Simulation summary

gaseous CHFI2, name: fluorodiiodomethane; binary-encounter-Bethe (BEB) theory on G0W0 levels//ωB97X-D3(BJ) (remark: not checked against measurements); electron-impact TICS at 10 eV: 0.0683 Å²; electron-impact TICS at 12 eV: 1.34 Å²; electron-impact TICS at 15 eV: 3.63 Å²; electron-impact TICS at 20 eV: 6.74 Å²; electron-impact TICS at 30 eV: 10.7 Å²; electron-impact TICS at 50 eV: 13.4 Å²
gaseous In(acac)3, name: tris(acetylacetonato)indium; binary-encounter-Bethe (BEB) theory on G0W0 levels//ωB97X-D3(BJ) (remark: not checked against measurements); electron-impact TICS at 10 eV: 0.899 Å²; electron-impact TICS at 12 eV: 2.68 Å²; electron-impact TICS at 15 eV: 7.10 Å²; electron-impact TICS at 20 eV: 18.0 Å²; electron-impact TICS at 30 eV: 34.3 Å²; electron-impact TICS at 50 eV: 48.8 Å²
gaseous V(O)Me2, name: dimethyloxovanadium; binary-encounter-Bethe (BEB) theory on G0W0 levels//ωB97X-D3(BJ) (remark: not checked against measurements); electron-impact TICS at 10 eV: 0.0538 Å²; electron-impact TICS at 12 eV: 0.495 Å²; electron-impact TICS at 15 eV: 1.82 Å²; electron-impact TICS at 20 eV: 4.58 Å²; electron-impact TICS at 30 eV: 8.34 Å²; electron-impact TICS at 50 eV: 11.4 Å²
gaseous SbCl3(PH3), name: trichloro(phosphine)antimony; binary-encounter-Bethe (BEB) theory on G0W0 levels//ωB97X-D3(BJ) (remark: not checked against measurements); electron-impact TICS at 10 eV: 0.000502 Å²; electron-impact TICS at 12 eV: 0.684 Å²; electron-impact TICS at 15 eV: 3.60 Å²; electron-impact TICS at 20 eV: 8.79 Å²; electron-impact TICS at 30 eV: 15.3 Å²; electron-impact TICS at 50 eV: 19.7 Å²
gaseous InMe2(tBu), name: (tert-butyl)dimethylindium; binary-encounter-Bethe (BEB) theory on G0W0 levels//ωB97X-D3(BJ) (remark: not checked against measurements); electron-impact TICS at 10 eV: 0.488 Å²; electron-impact TICS at 12 eV: 1.27 Å²; electron-impact TICS at 15 eV: 3.71 Å²; electron-impact TICS at 20 eV: 9.07 Å²; electron-impact TICS at 30 eV: 16.6 Å²; electron-impact TICS at 50 eV: 22.5 Å²
gaseous GeMeI2, name: diiodo(methyl)germanium; binary-encounter-Bethe (BEB) theory on G0W0 levels//ωB97X-D3(BJ) (remark: not checked against measurements); electron-impact TICS at 10 eV: 0.407 Å²; electron-impact TICS at 12 eV: 2.34 Å²; electron-impact TICS at 15 eV: 5.64 Å²; electron-impact TICS at 20 eV: 10.2 Å²; electron-impact TICS at 30 eV: 15.5 Å²; electron-impact TICS at 50 eV: 18.3 Å²
gaseous Al(CF3)2, name: bis(trifluoromethyl)aluminium; binary-encounter-Bethe (BEB) theory on G0W0 levels//ωB97X-D3(BJ) (remark: not checked against measurements); electron-impact TICS at 10 eV: 0.0409 Å²; electron-impact TICS at 12 eV: 0.230 Å²; electron-impact TICS at 15 eV: 0.688 Å²; electron-impact TICS at 20 eV: 2.36 Å²; electron-impact TICS at 30 eV: 6.24 Å²; electron-impact TICS at 50 eV: 10.4 Å²
gaseous MoCl2(NMe2), name: dichloro(dimethylamido)molybdenum; binary-encounter-Bethe (BEB) theory on G0W0 levels//ωB97X-D3(BJ) (remark: not checked against measurements); electron-impact TICS at 10 eV: 0.314 Å²; electron-impact TICS at 12 eV: 1.21 Å²; electron-impact TICS at 15 eV: 3.95 Å²; electron-impact TICS at 20 eV: 8.74 Å²; electron-impact TICS at 30 eV: 15.2 Å²; electron-impact TICS at 50 eV: 20.1 Å²
gaseous Si(NH2)(NMe2), name: amido(dimethylamido)silicon; binary-encounter-Bethe (BEB) theory on G0W0 levels//ωB97X-D3(BJ) (remark: not checked against measurements); electron-impact TICS at 10 eV: 0.509 Å²; electron-impact TICS at 12 eV: 1.44 Å²; electron-impact TICS at 15 eV: 3.05 Å²; electron-impact TICS at 20 eV: 6.30 Å²; electron-impact TICS at 30 eV: 10.9 Å²; electron-impact TICS at 50 eV: 14.4 Å²
gaseous Rh(hfac)(C2H4)2, name: bis(ethylene)(hexafluoroacetylacetonato)rhodium; binary-encounter-Bethe (BEB) theory on G0W0 levels//ωB97X-D3(BJ) (remark: not checked against measurements); electron-impact TICS at 10 eV: 0.494 Å²; electron-impact TICS at 12 eV: 1.76 Å²; electron-impact TICS at 15 eV: 4.37 Å²; electron-impact TICS at 20 eV: 10.5 Å²; electron-impact TICS at 30 eV: 21.4 Å²; electron-impact TICS at 50 eV: 31.9 Å²
gaseous P(SiH3), name: (silyl)phosphorus; binary-encounter-Bethe (BEB) theory on G0W0 levels//ωB97X-D3(BJ) (remark: not checked against measurements); electron-impact TICS at 10 eV: 0.0314 Å²; electron-impact TICS at 12 eV: 0.676 Å²; electron-impact TICS at 15 eV: 2.10 Å²; electron-impact TICS at 20 eV: 4.38 Å²; electron-impact TICS at 30 eV: 7.22 Å²; electron-impact TICS at 50 eV: 8.72 Å²
gaseous B(CH2Ph)Cl2, name: (benzyl)dichloroborane; binary-encounter-Bethe (BEB) theory on G0W0 levels//ωB97X-D3(BJ) (remark: not checked against measurements); electron-impact TICS at 10 eV: 0.274 Å²; electron-impact TICS at 12 eV: 1.03 Å²; electron-impact TICS at 15 eV: 3.75 Å²; electron-impact TICS at 20 eV: 9.40 Å²; electron-impact TICS at 30 eV: 17.5 Å²; electron-impact TICS at 50 eV: 23.9 Å²